Computed values

| formula | case | functional | remark | QTAIM charge of W [e] | total spin magnetic moment [μB] |
|---|---|---|---|---|---|
| amorphous HfAl$_{2}$O$_{5}$ with one added W atom | charge +2 e, most stable site in each amorphous cell, cell-averaged | r2SCAN | a learned potential made the glass | 1.50 | 1 |